With r²SCAN with HSE06 band edges, we obtain for Zr on Lu's site in Lu4Hf3O12 [P-1] (site 2i at 0.39 0.7 0.87, in the growth that favours it most) (remark: further charges may be stable) a formation energy with Fermi level at valence band top (charge +1) of -4.39 eV, a formation energy with Fermi level at valence band top (charge 0) of 0.90 eV, a formation energy with Fermi level at valence band top (charge -1) of 6.09 eV, a formation energy with Fermi level at valence band top (charge -2) of 11.64 eV and a formation energy with Fermi level at valence band top (charge -3) of 17.18 eV.
With r²SCAN with HSE06 band edges, we obtain for Hᵢ in VZn₂BiO₆ [P1̄, #2] (in the growth limit that most favours this defect) a formation energy with Fermi level at valence band top (charge +1) of -1.58 eV and a formation energy with Fermi level at valence band top (charge 0) of 1.51 eV.